DFT results

magnesium oxide, oxygen vacancy adjacent to interstitial hydrogen, charge +1, Oh symmetry by r2SCAN meta-GGA (remark: the H fills the vacancy) => average H–Mg bond length over 6 bonds to the defect H 2.201 Å, net integrated spin magnetization 0 Bohr magnetons